Calculated properties

According to r2SCAN, Sc2O2Te [P6_3/mmc, No. 194] has a Sc 3d PDOS per atom integrated over occupied states of 1.4, an E_F-referenced center of mass of the occupied Sc 3d partial DOS of -5.13 eV, an O 2p PDOS per atom integrated over occupied states of 5.0, an E_F-referenced center of mass of the occupied O 2p partial DOS of -5.79 eV, a Te 5s PDOS per atom integrated over occupied states of 1.7 and an E_F-referenced center of mass of the occupied Te 5s partial DOS of -11.99 eV.
According to r2SCAN, Na3LiCuTeO6 [C2, No. 5] has a conduction-band effective mass of 8.90 m_0.
According to r2SCAN, CrSi2-type HfSn2 has an electronic DOS at the Fermi energy of 0.38 per eV per atom.
According to r2SCAN, La2HfRh4As3 (lanthanum hafnium rhodium arsenide) [P-4m2, No. 115] has an unscreened Drude ħω_p of 1.86 eV, a minimum unscreened plasma energy over polarizations of 1.63 eV, a lowest plasmon energy of 15.02 eV, a solar energy absorption of an opaque layer of 52 %, a luminous transmittance of a 10 nm thick film of 28 % and a bandwidth of hyperbolic dispersion of 0.00 eV.
At the r2SCAN+rVV10 level, TaNiS5 [Cmcm] (remark: metallic, and in good metals electrons carry most of the heat) shows a ratio of bulk modulus to shear modulus of 2.22, a longitudinal wave velocity of 3.80 km s⁻¹, a transverse sound velocity of 2.02 km s⁻¹, a mean acoustic wave velocity of 2.26 km s⁻¹, a Debye temperature (Θ_D) of 254 K and a minimum phonon thermal conductivity of 0.62 W/(m·K).
According to r2SCAN shifted to the HSE06 gap + spin-orbit coupling, C10H10Br4Cl2N2O2U [P-1, No. 2] has a n(589 nm) at 27° from the a axis of 1.67, a RI at 589 nm (vibration direction 43° from b) of 1.84 and a RI at 589 nm (vibration direction 47° from b) of 1.96.
At the r2SCAN level, CaNiCuGe2 (calcium nickel copper germanide) [I-4m2, No. 119] shows an elastic tensor component C11 of 169 GPa, an elastic tensor component C12 of 39.7 GPa, an elastic tensor component C13 of 69.9 GPa, an elastic tensor component C33 of 150 GPa, an elastic tensor component C44 of 43.9 GPa and an elastic tensor component C66 of 32.0 GPa.
According to r2SCAN, Ca2MgWO6 [C2/m] has an electron density-of-states effective mass of 3.9 m_0, a conduction band effective density of states N_c at room temperature of 1.9e+20 cm⁻³, an energy of the next conduction band above the lowest one of 0.17 eV, a m_h of 2.2 m_0, a hole density-of-states effective mass of 3.3 m_0 and an effective density of states in the valence band at room temperature of 1.5e+20 cm⁻³.